{"formula": "interstitial chlorine in an a-HfO2 stack contacted on both sides by TiN(001) electrodes", "case": "distance to the outermost electrode plane 2.3 Å, interface 1, sheet density 8.6×10¹³ cm⁻²", "xc": "LAK", "remark": "one site in one model; the defect moves or rebonds away from this site", "number of electrons transferred from the defect to the electrode (Bader)": -0.45, "Bader charge on Cl [e]": -0.73}
{"formula": "interstitial F in a stack of amorphous HfO2 and amorphous SiO2 between TiN(001) electrodes with 1.7 more O per nm²", "case": "11.1 Å from the electrode's outer plane at interface 1 (with the amorphous HfO2) and 1.1 Å from the boundary between the oxides, in the amorphous HfO2, 8.6×10¹³ per cm²", "xc": "LAK", "remark": "one site in one model", "number of electrons transferred from the defect to the electrode (Bader)": -0.52, "Bader charge on F [e]": -0.78}